Simulation summary

Calculations on Ta9Ir8AuIn2Sn7 (I-4m2) with DFT-r2SCAN yield a volumetric mass density of 13.65 g/cc, a formation energy with respect to competing phases of 52 meV per atom and a crystal binding energy relative to isolated atoms of 6.44 eV atom⁻¹.

With DFT-r2SCAN, we obtain for CoSi3 (Im-3) a volumetric mass density of 3.69 g/cc, a formation energy with respect to competing phases of 568 meV per atom, a crystal binding energy relative to isolated atoms of 4.42 eV atom⁻¹ and a density of states at the Fermi level of 0.53 per eV per atom.

With r²SCAN+rVV10, we obtain for ZnIn4SnN6 (P2_1) a formation enthalpy of -0.14 eV atom⁻¹.

With DFT-r2SCAN, we obtain for the (111) face of half-Heusler TaCoSb (without spin polarization) a surface energy of 1.22 J/m^2.